Ru(0001) slab with an ordered (2×2) overlayer of O adatoms in threefold hcp positions (¼ monolayer), Cl atom (in Cl4W; bonded to W, and to Ru of the surface) of reacted WCl6 (split into Cl4W (on O and Ru) and 2 × Cl (on Ru)), coverage 0.99 per nm² by r2SCAN ΔSCF on r2SCAN+rVV10 geometries (remark: its lab check passed, but had no case like this; other products may be lower) → Cl 2p3/2 binding energy (referenced to the Fermi level, calibrated to one measured line) 199.06 eV
entrance-channel complex of the gas-phase WCl₂F₃ + HF → WClF₄ + HCl protolysis, doublet by ωB97X-D3(BJ) → H-Cl bond distance (bond that forms during the reaction) 2.39 Å, H-Cl MBO (bond formed on reaction) 0.07